First-principles data

## amorphous InGaZnO4 (cooled at 3 K/ps), O atom (bonded to 2 In and 1 Ga; 3.29 Å from the defect) at interstitial H (charge -1; as a hydroxyl; nearest metals Ga at 2.4 Å, Ga at 2.4 Å, In at 2.6 Å, In at 2.7 Å and In at 2.9 Å)
HSE06 on r2SCAN geometries results
remark: such values missed their lab check; a learned potential made the glass; metals trap two of the electrons, and in HSE06 such forms are almost never as stable as charge +1
¹⁷O quadrupole coupling C_Q (eQV_zz/h): 5.74 MHz